crystal & symmetry & theory & magnetic moment [μ_B/atom] \\
\hline
rhombohedral Cs2HgZnF6 & R-3m & r2SCAN & 0.00 \\
monoclinic KSn2IrS6 & C2/m & r2SCAN & 0.00 \\
tetragonal rubidium tetrachloroferrate(III) (RbFeCl4) & I41/a & r2SCAN+rVV10 & 0.00 \\
Pb2HgO2Cl2 & C2/m & HSE06+D3 & 0.00 \\
Cs2Cr3SbTe2 & Amm2 & r2SCAN & 0.00 \\
TlYS2 & R-3m & HSE06 & 0.00 \\
cubic LiMgAgSn & F-43m & r2SCAN & 0.00 \\
cubic UPd4Au & F-43m & PBE & 0.25 \\
tetragonal Na2AgSbS4 & I-42m & r2SCAN & 0.00 \\
orthorhombic CaNiIn3 & Pmma & r2SCAN & 0.00 \\
monoclinic Cu4Sc5O10 & C2/m & PBE & 0.05 \\
NbI5 & C2/m & optB86b-vdW & 0.00 \\